[HSE06] H interstitial defect in the vicinity of the monoclinic HfO2(001)/a-SiO2 interface, 1.5 Å into the amorphous SiO2 from interface 1, bonded to 1 O at charge +1, bonded to 1 Hf + 1 Si at charge -1 (remark: one site in one model; a metastable level; the H stays a proton, with its electrons on the stack's own atoms; this method missed its lab check; includes rebonding): vertical level above valence band of monoclinic HfO2 (charge -1 to 0) = 0.26 eV, relaxation energy after the vertical transition (charge -1 to 0) = 2.56 eV, mass-weighted displacement ΔQ between the charge states (0/-1) = 7.7 amu^½ Å